{"formula": "orthorhombic SiTi(010) surface", "sg": "Cmmm", "case": "thickness t = 10.5 Å", "xc": "MACE-MPA-0 (machine-learned potential)", "surface energy per unit area [J m⁻²]": 1.23}
{"formula": "hexagonal CoCu(11-20) surface", "sg": "P-6m2", "case": "thickness t = 3.7 Å", "xc": "WC", "remark": "doubtful: it includes the strain energy of another functional's geometry", "surface energy per unit area [J m⁻²]": 2.62}